[r2SCAN] ordered Fe2CoSi0.25Ge0.75 (space group P-43m): E_f = -0.15 eV per atom
[PBEsol] Pd2B (space group Pnnm): E_f = -0.29 eV per atom
[MACE-MPA-0 (machine-learned potential)] Nb2Ni (space group I4/mcm): E_f = -0.18 eV per atom
[r2SCAN-L] Au15Pt (space group P-6m2) (remark: doubtful: it includes the strain energy of another functional's geometry): E_f = 0.02 eV per atom
[MACE-MPA-0 (machine-learned potential)] Ni4Ti2ZrGe4 (space group Imm2): E_f = -0.61 eV per atom
[PBEsol] Be2CdSeS2 (space group Cc): E_f = -0.81 eV per atom
[PBEsol] Cd2Pb3S5 (space group C2/m): E_f = -0.52 eV per atom
[rVV10] ordered Zr0.25Ti0.75Te2 (space group R-3m), free-standing 2D crystal, layer number N = 1: E_f = -0.56 eV per atom
[r2SCAN] Ni3Mg2O8 (space group C2/m): E_f = -1.59 eV per atom
[MACE-MPA-0+D3(BJ) (machine-learned potential)] GaAgP2Se4S2 (space group C2): E_f = -0.29 eV per atom
[PBEsol] BiHg3I3 (space group Pm): E_f = -0.28 eV per atom
[PBEsol] Al3Zn2NiY3 (space group P-62m): E_f = -0.55 eV per atom
[PET-OMat-S (machine-learned potential)] ScY5P2As3Sb (space group Cm): E_f = -1.45 eV per atom
[r2SCAN] Ag3RhCa4 (space group R-3m): E_f = -0.30 eV per atom
[SevenNet-l3i5+D3(BJ) (machine-learned potential)] Sb2Te3Se2 (space group Cm) (remark: doubtful: it relaxed to a cell whose proportions differ from the given one's by over 8%): E_f = -0.02 eV per atom
[r2SCAN] W2IrRh (space group P4/mmm): E_f = -0.22 eV per atom